Computed values

oxygen at an interstitial site near the junction of monoclinic-phase HfO2(001) and amorphous SiO2, distance to interface 2 = 5.4 Å, in a-SiO2, CN(Si) = 2 at q = 0, CN(Si) = 2 at q = -2; r2SCAN (remark: one site in one model; a metastable level in HSE06; the defect moves or rebonds away from this site; the same calculation in HSE06 missed its lab check); trap level Et(0/-1) above EV of monoclinic HfO2 1.61 eV